First-principles data

With r2SCAN on HSE06 geometries, we obtain for a complex of Mg substituting for Zr and Nb substituting for Zr (MgZr–NbZr) in monoclinic zirconium oxide (charge -2, spin 1/2, about C1 symmetry, nucleus: Zr with 7 O at 2.06 to 2.28 Å, 3.44 Å from the atom with the most spin) (remark: not checked against measurements) a quadrupole coupling eQVzz/h of ⁹¹Zr of -22.9 MHz.